First-principles data

When the reaction Ru(acac)2(CO)2* → Ru(CH3C(O)CHC(CH2)O)(acac)(CO)2* + H* on Ru(0001) precovered with 5.0 H per nm² (1.59 nm² cell, acac: acetylacetonate) is calculated with RPBE//rev-vdW-DF2 (remark: the search may have missed a lower arrangement of the layer), the energy of the transition state less that on the clean surface, both relative to the gas is 0.22 eV.

When the reaction Ir(MeCp)(chd)* → Ir(cyclo[C(CH2)CHCHCHCH])(chd)* + H* on Ir(111) precovered with 3.7 NH per nm² (1.61 nm² cell, chd: 1,3-cyclohexadiene) is calculated with RPBE//rev-vdW-DF2 (remark: the search may have missed a lower arrangement of the layer; it binds differently on the clean surface), the energy of the transition state less that on the clean surface, both relative to the gas is 0.56 eV.

When the decomposition of surface-bound MoBr$_4$ to surface-bound MoBr$_3$ and Br on Mo(110) with 5.3 coadsorbed I atoms per nm² (surface cell area 1.12 nm²) is calculated with r2SCAN+rVV10//rev-vdW-DF2 (remark: the same calculation in rev-vdW-DF2 missed its lab check on clean surfaces' barriers; the barrier may be too high, as the path starts above the reactants' lowest state; the layer rearranges into a higher form than its reference, and a lower one may exist; the barrier may be too low, as DFT didn't follow the whole path; the clean surface's value is doubtful), the energy of the transition state less that on the clean surface, both relative to the gas is 4.88 eV.

We ran RPBE//rev-vdW-DF2 on the reaction Rh(acac)3* → Rh(acac)2* + acac* on Rh(111) precovered with 3.8 NH per nm² (1.57 nm² cell, acac: acetylacetonate) (remark: only an estimate, as no saddle converged; the clean surface's value is doubtful) and found that its energy of the transition state less that on the clean surface, both relative to the gas is 1.41 eV.